Computed values

Crystal, System, Functional, Remark, "Core-level Hf 4f7/2 binding energy (from the vacuum level of the adsorbate-free surface, calibrated to one measured line) [eV]"
amorphous HfO2 with 6.7 F per nm², "surface Hf atom (bonded to 3 O and 3 F, and to O of the adsorbate; 2.7 Å below the adsorbate-free surface's top heavy atom) beside intact adsorbed acetic acid, coverage 0.84 per nm²", r2SCAN ΔSCF on r2SCAN+rVV10 geometries, "its lab check passed, but had no case like this; one small patch, and a learned potential made the glass; the surface is metastable, as it has a lower form; its calibration, in a metal, may not carry over; at best metastable, as a reacted form is lower; a bond of the surface opens; less sure for a transition metal in a compound", 22.57